DFT results

compound, space group, theory, directional harmonic mean hole mass ⟨1/m_h*⟩⁻¹ [mₑ]
Al2GeSe, I-42d, r2SCAN+rVV10, 0.525